First-principles data

HfO₂ [Pca2₁], silicon–yttrium defect pair (Si_{Hf}–Y_{Hf}) | hybrid DFT (HSE06) (remark: the host may rearrange around Si_Hf–Y_Hf(+2); shallow levels aren't counted) | highest stable charge 2 e
zinc-blende Si₀.₅Ge₀.₅, carbon–phosphorus defect pair (C_{Si}–P_{Ge}), atomically ordered alloy | hybrid DFT (HSE06) (remark: C_Si–P_Ge(+1) can rearrange into a lower defect; shallow levels aren't counted) | highest stable charge 1 e